Computed values

| Compound | Space group | Theory | Remark | Result | experimental value |
|---|---|---|---|---|---|
| PbGeSi6 | R3m, #160 | PET-MAD-S 1.6 (machine-learned potential) | - | formation energy 0.17 eV/atom | - |
| VIrNi | P6_3/mmc, #194 | SevenNet-0 (machine-learned potential) | - | formation energy -0.32 eV/atom | - |
| SrGaH5 | P2_1, #4 | MACE-MPA-0+D3(BJ) (machine-learned potential) | - | formation energy -0.34 eV/atom | - |
| ordered Zr0.5Ti0.5O2 | Pc, #7 | r²SCAN | doubtful: two programs disagree under PBEsol | formation energy -3.52 eV/atom | ZrTiO4 (Pbcn): formation enthalpy -2024.1 kJ/mol (298 K) |
| HfPdZnSi2 | I-4m2, #119 | r²SCAN | - | DOS within ~0.2 eV of E_F 0.229 states/eV per atom; Drude plasma energy ħω_p averaged over directions 3.019 eV; intraband plasma energy for polarisation parallel to the basal plane 3.192 eV; Drude ħω_p (c-axis component) 2.639 eV; ρ_0λ averaged over transport directions 31.15 10⁻¹⁶ Ω m²; in-plane ρ_0 × λ (⊥ c) 27.80 10⁻¹⁶ Ω m² | - |
| MnPt | Pmma, #51 | HSEsol | not the ground state; doubtful; without LO-TO splitting | highest phonon wavenumber at q = 0 (without LO–TO splitting) 240 cm-1 | - |
| Sr3Sc4O9 | R-3m, #166 | rigid-ion Morse (force field) | - | K_0 131 GPa | - |
| ordered In0.25Ga0.75BiS | P1, #1 | HSE06+D3(BJ) | - | hole effective mass (harmonic mean over directions) 0.223 m_e; mixing enthalpy with respect to C2/m InBiS and C2/m GaBiS 1.918 meV atom⁻¹ | - |